Simulation summary

At the r2SCAN shifted to the HSE06 gap level, ZnPtPuO$_{6}$ (zinc platinum plutonium oxide) in P-31c, no. 163 shows a refractive index at 589 nm (across c) of 3.24 and a refractive index at 589 nm (along c) of 2.49.

According to r2SCAN, intermetallic Ca$_{3}$NiAl$_{3}$Sn$_{2}$ in P-62m, no. 189 has an elastic constant (C11) of 107 GPa, an elastic constant (C12) of 34.7 GPa, an elastic constant (C13) of 38.5 GPa, an elastic constant (C33) of 111 GPa and an elastic constant (C44) of 58.7 GPa.

At the r2SCAN level, L11 CuPt in R-3m, no. 166 shows a plasma frequency of 7.23 eV, a rms Fermi velocity of 8.59 ×10⁵ m/s, a resistivity times mean free path of 8.25 ×10⁻¹⁶ Ω m², a lowest plasma frequency of 5.06 eV, a highest plasma frequency of 8.10 eV and a resistivity times mean free path along best axis of 6.69 ×10⁻¹⁶ Ω m².

At the r2SCAN level, intermetallic FeCoPd$_{6}$ in P4/mmm, no. 123 shows a log moment slope with log volume of 0.11 and a hydrostatic bulk modulus of 182 GPa.

According to r2SCAN+rVV10, CsAgIn$_{2}$Cl$_{8}$ (cesium silver indium chloride) in R-3, no. 148 has a mean Bader charge (Cs) of 0.89 e, a mean Bader charge (Ag) of 0.65 e, a mean Bader charge (In) of 1.66 e and a mean Bader charge (Cl) of -0.61 e.

According to r2SCAN, intermetallic CaLa$_{3}$Ni$_{8}$ in R3m, no. 160 has a reflectance (450 nm) of 56 %, a reflectance (550 nm) of 52 %, a reflectance (633 nm) of 54 % and a reflectance (650 nm) of 55 %.

At the r2SCAN level, Hf3Rh4 in R-3 shows a states at Fermi level with spin-orbit coupling of 0.59 per eV per atom and a cohesive energy with spin-orbit coupling of 6.52 eV/atom.

At the r2SCAN level, Th6Mn23-type Fe$_{23}$Y$_{6}$ in Fm-3m, no. 225 shows a plasma frequency of 2.42 eV, a rms Fermi velocity of 3.14 ×10⁵ m/s, a resistivity times mean free path of 33.8 ×10⁻¹⁶ Ω m² and a spin polarisation of current of 85 %.

At the r2SCAN level, CaSc(BO3)2 in R-3 (remark: metallic, and in good metals electrons carry most of the heat) shows a bulk over shear modulus of 2.32, a longitudinal sound speed of 7.65 km/s, a transverse sound speed of 4.01 km/s, a mean sound speed of 4.48 km/s, a Debye temperature of 594 K and a minimum lattice thermal conductivity of 1.7 W/(m K).

At the r2SCAN+U level, NaPuSnCl$_{6}$ (sodium plutonium tin chloride) in P-31c, no. 163 shows a nearest neighbours (Pu–Cl) of 2.74 Å, a nearest neighbours (Na–Cl) of 2.79 Å and a nearest neighbours (Sn–Cl) of 2.86 Å.

At the r2SCAN level, PdGaCrO6 in P42nm shows a gap slope with pressure of 1.1 meV/GPa, a calculated gap slope with log volume of -0.26 eV, a calculated least direct gap slope with log volume of -0.24 eV, a log moment slope with log volume of 1.64 and a hydrostatic bulk modulus of 230 GPa.

At the r2SCAN level, intermetallic Zr$_{2}$CoCuSn$_{2}$ in P3m1, no. 156 shows an elastic constant (C11) of 209 GPa, an elastic constant (C12) of 81.8 GPa, an elastic constant (C13) of 74.4 GPa, an elastic constant (C33) of 165 GPa, an elastic constant (C44) of 85.7 GPa and an elastic constant (C14) of 4.8 GPa.

At the r2SCAN level, intermetallic Mg$_{3}$In$_{2}$Sn in Cmmm, no. 65 shows a unscreened plasma energy of free electrons of 8.45 eV, a least unscreened plasma energy over polarisations of 7.95 eV, a lowest plasmon of 11.82 eV, a plasmonic quality −ε1/ε2 at 633 nm of 1.1, a sunlight absorbed by an opaque piece of 14 % and a daylight through a 10 nm film of 17 %.

According to r2SCAN, L10 HgPt has an interband ε2 (0.5 eV) of 14, an interband ε2 (0.75 eV) of 9.8, an interband ε2 (1 eV) of 8.9, an interband ε2 (1.25 eV) of 13, an interband ε2 (1.5 eV) of 15 and an interband ε2 (2 eV) of 14.

At the r2SCAN level, intermetallic CaCu$_{4}$Al in Cmmm, no. 65 shows a permittivity at 633 nm (ε1) of -13 and a permittivity at 633 nm (ε2) of 6.7.

At the r2SCAN level, intermetallic V$_{3}$MoFe$_{2}$ in P4/mmm, no. 123 shows a nearest neighbours (V–Fe) of 2.57 Å and a nearest neighbours (V–Mo) of 2.61 Å.

At the r2SCAN level, Cu$_{3}$AuS$_{2}$ (copper gold sulfide) in P1, no. 1 shows a hole mass (at 24° from [1−10]) of 0.29 m_e, a hole mass (at 15° from [110]) of 0.87 m_e and a hole mass (at 11° from c) of 1.6 m_e.

At the r2SCAN+rVV10 level, C2H16N4O18P2U2 in P-1 shows an elastic constant (C45) of -1.5 GPa, an elastic constant (C46) of 1.1 GPa and an elastic constant (C56) of 1.9 GPa.

According to r2SCAN, Fr$_{2}$KAl$_{3}$F$_{12}$ (francium potassium aluminum fluoride) in R-3m, no. 166 has a formation energy of -3.65 eV/atom.

According to r2SCAN+rVV10 shifted to the HSE06 gap, NaAg2InBr6 in R3 has a refractive index at 589 nm (across c) of 2.09 and a refractive index at 589 nm (along c) of 2.08.

According to r2SCAN, intermetallic Mg$_{5}$Zn in Cm, no. 8 has an elastic constant (C46) of -0.6 GPa.

According to r2SCAN, Ta2IrPd in P4/mmm has a plasma frequency of 6.30 eV, a rms Fermi velocity of 5.93 ×10⁵ m/s, a resistivity times mean free path of 7.77 ×10⁻¹⁶ Ω m², a lowest plasma frequency of 5.45 eV, a highest plasma frequency of 6.69 eV and a resistivity times mean free path along best axis of 6.81 ×10⁻¹⁶ Ω m².

According to r2SCAN, intermetallic V$_{5}$MoAl$_{2}$ in I4/mmm, no. 139 has a formation energy of -0.21 eV/atom.

At the HSE06 level, CrNaGe$_{2}$O$_{6}$ pyroxene shows a calculated band gap of 4.48 eV.

According to r2SCAN+U, SnMo$_{5}$O$_{8}$ (tin molybdenum oxide) in P2$_{1}$/c, no. 14 has a field gradient Vzz (Sn) of -21.5 ×10²¹ V/m² and a field gradient's asymmetry (Sn) of 0.23.

At the r2SCAN+rVV10 level, the 121Sb Mössbauer spectrum of RbSbOSe in Cc shows an isomer shift against InSb (Sb) of -3.04 mm/s, a quadrupole coupling (Sb) of 14.04 mm/s, a field gradient Vzz (Sb) of -32.0 ×10²¹ V/m² and a field gradient's asymmetry (Sb) of 0.32.

At the r2SCAN level, SrEuO$_{2}$H$_{2}$Br$_{2}$ in Cm, no. 8 shows a nearest neighbours (O–H) of 0.96 Å, a nearest neighbours (Eu–O) of 2.44 Å, a nearest neighbours (Sr–O) of 2.45 Å and a nearest neighbours (H–Br) of 2.89 Å.

At the r2SCAN level, intermetallic ScCu$_{2}$Au in I4/mmm, no. 139 shows a states at the Fermi level per eV per atom of its element (Sc 3d) of 0.64, a states at the Fermi level per eV per atom of its element (Cu 3d) of 0.070 and a states at the Fermi level per eV per atom of its element (Au 5d) of 0.072.

According to r2SCAN+U, In$_{2}$GaCrO$_{6}$ (indium gallium chromium oxide) in R3, no. 146 has an elastic constant (C15) of -11.0 GPa.

At the r2SCAN level, intermetallic Ti$_{3}$AuGa$_{2}$ in P4/mmm, no. 123 shows a field gradient Vzz (Ga) of -8.56 ×10²¹ V/m², a field gradient's asymmetry (Ga) of 0.00, a quadrupole coupling size (Ga) of 35.4 MHz and a highest NQR line (Ga) of 17.7 MHz.

According to r2SCAN, TiTa6Rh in Amm2 has an electrons per atom (filled shells, Ti 3d) of 2.8, a band centre from the Fermi level (filled shells, Ti 3d) of -1.38 eV, an electrons per atom (filled shells, Ta 5d) of 4.0, a band centre from the Fermi level (filled shells, Ta 5d) of -1.92 eV, an electrons per atom (filled shells, Rh 4d) of 8.2 and a band centre from the Fermi level (filled shells, Rh 4d) of -3.21 eV.

At the r2SCAN+rVV10 level, Ho$_{2}$Te$_{5}$O$_{13}$ in P-1, no. 2 shows an electrons per atom (filled shells, Ho 5d) of 1.2, a band centre from the valence band top (filled shells, Ho 5d) of -3.37 eV, an electrons per atom (filled shells, Te 5s) of 1.4, a band centre from the valence band top (filled shells, Te 5s) of -8.05 eV, an electrons per atom (filled shells, Te 5p) of 1.9 and a band centre from the valence band top (filled shells, Te 5p) of -4.27 eV.